DFT results

Task: estimate the r²SCAN result for Mg2Ni5GeB2 (P4/mbm).
Answer: Fermi-level DOS projected onto Ni 3d orbitals (per eV per Ni atom) 0.58, Fermi-level DOS projected onto Ge 4s orbitals (per eV per Ge atom) 0.056, Fermi-level DOS projected onto Ge 4p orbitals (per eV per Ge atom) 0.26 and Fermi-level DOS projected onto B 2p orbitals (per eV per B atom) 0.42